First-principles data

Within HSE06 hybrid DFT, rhombohedral cadmium mercury zinc sulfide (Cd₂HgZnS₄) (#160) (+1% uniaxial strain parallel to [11̄00]) is found to have a mean transverse strain ε_trans of -0.338 %.
rhombohedral As₄Se₃ (#166) (-0.75% uniaxial strain parallel to [11̄00]) was studied in r2SCAN+D3(BJ), where its mean transverse strain ε_trans equals 0.379 %.
Within r2SCAN meta-GGA, tetragonal SiTe₂ (#122) (+0.8% uniaxial strain parallel to [001]) is found to have a mean transverse strain ε_trans of -0.393 %.
tetragonal strontium cadmium bismuth fluoride (SrCdBiF) (#129) (-2% uniaxial strain parallel to [110]) was studied in HSE06 hybrid DFT, where its mean transverse strain ε_trans equals 0.780 %.